Relaxed structures from a DFT study of the reaction SiH3Cl* → SiH3* + Cl* on Si-terminated Mo3Si(110) precovered with 7.4 Br per nm²

They can include metastable forms and reference structures, such as a clean host or a free molecule. Learned potentials proposed many of the starting structures, and made any amorphous part.

A slab (Br10Mo48Si24), relaxed in rev-vdW-DF2 with the first 32 atoms held:
82
Lattice="11.9807 0 0 -3.9936 11.2955 0 0 0 25" pbc="T T F"
Si 5.99 0 6
Si 9.984 1.412 6
Si 1.997 2.824 6
Si 5.99 4.236 6
Si -1.997 5.648 6
Si 1.997 7.06 6
Si 5.99 8.472 6
Si -1.997 9.884 6
Mo 0.499 0.706 6.865
Mo 3.494 0.706 6.865
Mo -0.499 3.53 6.865
Mo 8.486 3.53 6.865
Mo 4.493 6.354 6.865
Mo 7.488 6.354 6.865
Mo 0.499 9.178 6.865
Mo 3.494 9.178 6.865
Mo 7.987 0.706 7.729
Mo 5.99 2.118 7.729
Mo 3.994 3.53 7.729
Mo 1.997 4.942 7.729
Mo 0 6.354 7.729
Mo -1.997 7.766 7.729
Mo 7.987 9.178 7.729
Mo 5.99 10.589 7.729
Mo 1.498 2.118 8.594
Mo 10.483 2.118 8.594
Mo 6.489 4.942 8.594
Mo 9.485 4.942 8.594
Mo 2.496 7.766 8.594
Mo 5.491 7.766 8.594
Mo -1.498 10.589 8.594
Mo 1.498 10.589 8.594
Si 4.006 1.423 9.42
Si 7.973 2.822 9.447
Si 0.006 4.244 9.448
Si 4.007 5.645 9.424
Si 7.987 7.082 9.418
Si -0.008 8.501 9.445
Si -3.978 11.283 9.417
Si 4.006 9.886 9.459
Mo 9.453 0.659 10.331
Mo 6.546 0.753 10.338
Mo 2.549 3.609 10.296
Mo 1.45 6.306 10.339
Mo -1.46 6.442 10.281
Mo 6.558 9.262 10.345
Mo 5.455 3.46 10.38
Mo -2.561 9.085 10.414
Mo 2.003 0.712 11.089
Mo -0.001 2.123 11.137
Mo 9.998 3.532 11.124
Mo 8.012 4.966 11.111
Mo 5.993 6.373 11.105
Mo 3.965 7.762 11.105
Mo 0.027 10.601 11.125
Mo 1.999 9.178 11.163
Mo 4.372 1.905 12.04
Mo 3.527 5.114 12.033
Mo 7.623 2.216 12.071
Mo 0.479 4.9 12.094
Mo -0.378 7.817 12.069
Mo 4.42 10.543 12.078
Mo 7.615 10.827 12.069
Mo 8.304 7.485 12.192
Si 1.996 2.895 12.687
Si 6.053 4.268 12.735
Si -1.899 5.671 12.655
Si 5.956 8.462 12.662
Si -1.961 9.942 12.725
Si 6.037 0.025 12.86
Si 9.981 1.441 12.861
Si 1.974 7.037 12.888
Br 4.644 5.262 14.447
Br 3.249 2.002 14.526
Br 7.303 3.154 14.539
Br -0.742 8.86 14.486
Br -3.593 10.753 14.545
Br 5.019 9.412 14.573
Br 8.173 7.143 14.716
Br 10.441 2.122 15.028
Br 1.928 11.103 15.146
Br 2.115 7.262 15.179
